We ran r²SCAN+D3(BJ) on a sheet of WSeTe (space group P63mc) (1 layer) and found that its electron effective mass is 0.36 m_e. When VCoSi (space group F$\bar{4}$3m) is calculated with DFT-LDA, the electron effective mass is 0.33 m_e. We ran r²SCAN+D3(BJ) on In2AlGaTe4 (space group P3m1) and found that its electron effective mass is 0.30 m_e. When In$_{4}$TeSe$_{2}$S (space group Cm) is calculated with DFT (PBE), the electron effective mass is 0.11 m_e.